compound  case  theory  remark  result
aqueous cleavage of the Si-Si bond of SiF3-SiH2PH2 (a cluster model of phosphorus-doped silicon) by HF  3 further explicit waters, etchant at 1 mol/L, associative path  DLPNO-CCSD(T)/CBS//B3LYP-D4 plus ωB97M-V/SMD solvation  this method missed its lab check  relative Gibbs energy of the pre-reactive complex (25 °C, separated reactants as zero) 34.0 kJ mol⁻¹; Gibbs energy of the first transition state relative to the separated reactants (Si-F forms, Si-O forms and H transfer, 25 °C) 63.6 kJ/mol; free energy of the adduct intermediate relative to the isolated reactants at 25 °C 49.5 kJ mol⁻¹; TS2 free energy referenced to the infinitely separated reactants (Si–Si bond rupture and H transfer, 25 °C) 119.8 kJ mol⁻¹; Gibbs free energy change from the separated reactants to the product complex at 25 °C -91.9 kJ mol⁻¹
5-atom Ru cluster on the bare GaN(10$\bar{1}$0) surface  lowest heaped or upright form  r2SCAN+rVV10  -  cluster-projected net spin moment, Hirshfeld scheme 1.9 Bohr magnetons